Simulation summary

Ga substituting for Si near the a-SiO2/a-InGaZnO4 interface (site in the amorphous SiO2 film, 1.0 Å off interface 2, CN = 4 (O)) was studied in TASK (remark: one site in one model; a metastable level in HSE06; involves a charge at which the stack's own anions bond to each other; the same calculation in HSE06 missed its lab check), where its thermodynamic transition level ε(+1/0) relative to the valence band maximum of amorphous InGaZnO4 equals 0.35 eV.